Calculated properties

1. fluorinated m-HfO2(-111) with 18.3 F/nm², reaction Hf(acnac)* + F* + Hacnac(g) → Hf(acnac)2* + HF(g) (acnac = 4-iminopent-2-en-2-olate) at a top Hf atom (originally bonded to 6 F; already out on the surface, 6.3 Å from its lattice site), rebuilt surface geometry, in-plane cell area 1.31 nm²: RPBE//r2SCAN+rVV10 (remark: not checked against measurements; the surface has many rebuilt forms, and lower ones may exist; the surface is metastable, as it has a lower form) reaction energy of the ligand uptake step 0.02 eV